When NbVRu2 in P4/mmm is calculated with TM, the N(E) within ~0.4 eV of E_F is 0.864 states/eV per atom.

We ran vdW-DF2 on Cd substituting for Ag (Cd_{Ag}) in TiAg2 in P6/mmm (1 in 18) and found that its N(E) within ~0.4 eV of E_F is 0.830 states/eV per atom.

We ran r2SCAN on CuRh2Sn2 in Pmma and found that its N(E) within ~0.4 eV of E_F is 0.457 states/eV per atom.

We ran LDA on post-perovskite CaIrO3 and found that its N(E) within ~0.4 eV of E_F is 0.527 states/eV per atom.

When Ir substituting for Pd (Ir_{Pd}) in B2 MnPd in Pm-3m (1 in 16) is calculated with GAM, the N(E) within ~0.4 eV of E_F is 0.504 states/eV per atom, the M_tot per cell is 0.002 μ_B and the maximum local spin moment is 4.151 μ_B.

When Au2Ga5 in C2/c is calculated with r2SCAN, the N(E) within ~0.4 eV of E_F is 0.254 states/eV per atom.

We ran HSE06 on Ge substituting for Si in HfTa2WSi2 in Fmm2 (1 in 12) and found that its N(E) within ~0.4 eV of E_F is 0.445 states/eV per atom.

We ran optB88-vdW on Bi substituting for Si (Bi_{Si}) in D03 Mn3Si (12.5% Bi) (remark: doubtful) and found that its N(E) within ~0.4 eV of E_F is 0.889 states/eV per atom, its spin polarisation of the electronic states near the Fermi level is 71.38 %, its M_tot per cell is 9.128 μ_B and its maximum local spin moment is 2.539 μ_B.

When neutral antisite Ni on the Co sublattice (Ni_{Co}) in Fe2CoNi5 in Pbam (32-atom cell) is calculated with r2SCAN, the N(E) within ~0.4 eV of E_F is 0.542 states/eV per atom, the spin polarisation of the electronic states near the Fermi level is -50.08 %, the M_tot per cell is 44.41 μ_B and the maximum local spin moment is 3.165 μ_B.

We ran PBEsol on Zr6FeAs2 in P-62m and found that its N(E) within ~0.4 eV of E_F is 0.890 states/eV per atom.

We ran r2SCAN on CoAl7 in P2/m and found that its N(E) within ~0.4 eV of E_F is 0.433 states/eV per atom.

When ordered Sn0.5Si3Ge2.5C in P1 is calculated with rev-vdW-DF2, the N(E) within ~0.4 eV of E_F is 0.093 states/eV per atom.

When a neutral Al vacancy defect (v_{Al}) (8-fold site) in Rh4CuAl3 in R-3m (32-atom cell) is calculated with OFR2, the N(E) within ~0.4 eV of E_F is 0.496 states/eV per atom.

When Pt9AlSn2 in P4/mmm is calculated with r2SCAN, the N(E) within ~0.4 eV of E_F is 0.394 states/eV per atom.

We ran WC on a neutral H interstitial in In3AlSb4 in P-1 (32-atom cell) and found that its N(E) within ~0.4 eV of E_F is 0.537 states/eV per atom.

We ran r2SCAN on a neutral Zr interstitial (Zr_{i}) in ZrTi2N in Cmmm (36-atom cell) and found that its N(E) within ~0.4 eV of E_F is 0.562 states/eV per atom.

We ran r2SCAN on Pb substituting for As (Pb_{As}) in AuBi2As in R3m (1 in 7) and found that its N(E) within ~0.4 eV of E_F is 0.431 states/eV per atom.

We ran r2SCAN on Ta2Co6B in Fm-3m and found that its N(E) within ~0.4 eV of E_F is 0.474 states/eV per atom and its maximum local spin moment is 0.267 μ_B.

When a neutral Li interstitial (Li_{i}) in RbO8 in P4/mmm (36-atom cell) is calculated with rVV10, the N(E) within ~0.4 eV of E_F is 0.512 states/eV per atom.

We ran r2SCAN on neutral antisite Mo on the Nb sublattice (Mo_{Nb}) in NbW4Mo5 in P4/mmm (40-atom cell) and found that its N(E) within ~0.4 eV of E_F is 0.496 states/eV per atom.

When In substituting for Si (In_{Si}) in Nb4SiC2 in Cmcm (1 in 6) is calculated with PBEsol, the N(E) within ~0.4 eV of E_F is 0.412 states/eV per atom.

When Ni substituting for Ge in Mg3CuAl3Ge2 in P31m (1 in 6) is calculated with optB86b-vdW, the N(E) within ~0.4 eV of E_F is 0.279 states/eV per atom.

We ran r2SCAN on Pt substituting for Pd in Y3PdAg2 in P-3m1 (1 in 6) and found that its N(E) within ~0.4 eV of E_F is 0.639 states/eV per atom.

We ran PBEsol on Zr substituting for Hf (Zr_{Hf}) (site 4 of 4) in Hf4TiV2N7 in R3m (8.33% Zr) (remark: doubtful) and found that its N(E) within ~0.4 eV of E_F is 0.430 states/eV per atom, its spin polarisation of the electronic states near the Fermi level is 1.46 % and its maximum local spin moment is 0.748 μ_B.

We ran HSE06 on Pd substituting for Zn (Pd_{Zn}) in Y5Zn2Bi in I4/mcm (1 in 8) and found that its N(E) within ~0.4 eV of E_F is 0.573 states/eV per atom.

When Zn substituting for Pd (Zn_{Pd}) (site 2 of 2) in Ti3Pd4Ag in Pmma (1 in 16) is calculated with PBEsol, the N(E) within ~0.4 eV of E_F is 0.878 states/eV per atom, the spin polarisation of the electronic states near the Fermi level is 4.14 %, the M_tot per cell is 2.814 μ_B and the maximum local spin moment is 0.341 μ_B.

When VReCoPt in P2/m is calculated with vdW-DF2, the N(E) within ~0.4 eV of E_F is 0.834 states/eV per atom.

We ran PBEsol+SOC on ordered MgCo2As0.5P1.5 in Amm2 and found that its N(E) within ~0.4 eV of E_F is 0.600 states/eV per atom and its enthalpy of mixing ΔH_mix from the I4/mmm end members MgCo2P2 and MgCo2As2 is 10.91 meV per atom.

We ran BEEF-vdW on Y3ScPt4Ag4 in Cm and found that its N(E) within ~0.4 eV of E_F is 0.492 states/eV per atom.

We ran BEEF-vdW on La2AuAl6Ge4 in R-3m and found that its N(E) within ~0.4 eV of E_F is 0.321 states/eV per atom.

We ran r2SCAN on skutterudite SrPt4Ge12 and found that its N(E) within ~0.4 eV of E_F is 0.470 states/eV per atom.

We ran HSE06 on a neutral Ti vacancy (site 3 of 3) in Ti7Co3 in P63mc (40-atom cell) and found that its N(E) within ~0.4 eV of E_F is 0.739 states/eV per atom.